DFT results

NaTaSe2 (space group P63/mmc, No. 194)
functional: r2SCAN+rVV10
ρ: 7.55 g/cm^3
energy above the convex hull of competing phases: -17 meV per atom
atomization energy per atom: 4.83 eV atom⁻¹

YRh3Ga2 (space group Imma, No. 74)
functional: r2SCAN
ρ: 8.85 g/cm^3
energy above the convex hull of competing phases: 13 meV per atom
atomization energy per atom: 5.19 eV atom⁻¹
N(EF): 0.50 per eV per atom

MnPtO4 (space group Fdd2)
functional: r2SCAN+U
ρ: 8.68 g/cm^3

RbCo2As2 (space group I4/mmm, No. 139)
functional: r2SCAN
ρ: 5.80 g/cm^3
atomization energy per atom: 3.54 eV atom⁻¹
N(EF): 0.36 per eV per atom

TiAl5 (space group Cmmm, No. 65)
functional: r2SCAN
ρ: 3.21 g/cm^3
energy above the convex hull of competing phases: 79 meV per atom
atomization energy per atom: 3.99 eV atom⁻¹
N(EF): 0.66 per eV per atom

FeCoBe8AlSi (space group R3m, No. 160)
functional: r2SCAN
ρ: 3.97 g/cm^3
energy above the convex hull of competing phases: 0 meV per atom
atomization energy per atom: 4.25 eV atom⁻¹

rosiaite-type lead metaantimonate
functional: r2SCAN+rVV10
ρ: 6.95 g/cm^3
energy above the convex hull of competing phases: -64 meV per atom
atomization energy per atom: 4.47 eV atom⁻¹

ThTiO4 (space group I41/amd, No. 141)
functional: r2SCAN+U
ρ: 6.37 g/cm^3
energy above the convex hull of competing phases: 45 meV per atom

Mg2Re4Si5 (space group Ibam, No. 72)
functional: r2SCAN
ρ: 9.88 g/cm^3
energy above the convex hull of competing phases: 57 meV per atom
atomization energy per atom: 5.43 eV atom⁻¹
N(EF): 0.29 per eV per atom

TiFeRhAl (space group F-43m, No. 216)
functional: r2SCAN
ρ: 7.46 g/cm^3
energy above the convex hull of competing phases: -17 meV per atom
atomization energy per atom: 5.32 eV atom⁻¹

MgHf2N3 (space group P-3m1, No. 164)
functional: r2SCAN
ρ: 10.35 g/cm^3
energy above the convex hull of competing phases: 38 meV per atom
atomization energy per atom: 6.54 eV atom⁻¹
N(EF): 0.16 per eV per atom

Zr-umbite (K2ZrSi3O9·H2O)
functional: r2SCAN
ρ: 2.80 g/cm^3
atomization energy per atom: 5.76 eV atom⁻¹
measured: density = 2.79 g/cm³ (umbite, single crystal)

Th3N4 (thorium(IV) nitride) (space group I-43d, No. 220)
functional: r2SCAN
ρ: 11.20 g/cm^3
energy above the convex hull of competing phases: 107 meV per atom
atomization energy per atom: 7.02 eV atom⁻¹
measured: Th3N4 (rhombohedral, R-3m): density = 10.5 g/cm³ (theoretical density)

CoCuAl3 (space group P3m1)
functional: r2SCAN
ρ: 4.87 g/cm^3
energy above the convex hull of competing phases: -11 meV per atom
atomization energy per atom: 4.26 eV atom⁻¹
N(EF): 0.24 per eV per atom

Zn2SiO4-III (space group Pnma)
functional: r2SCAN
ρ: 4.27 g/cm^3
energy above the convex hull of competing phases: 14 meV per atom
atomization energy per atom: 4.96 eV atom⁻¹
measured: Zn2SiO4 (willemite, R-3): density = 4 g/cm³ (specific gravity of mineral)

TlNdSe2 (space group R-3m, No. 166)
functional: r2SCAN+rVV10
ρ: 6.90 g/cm^3
energy above the convex hull of competing phases: -29 meV per atom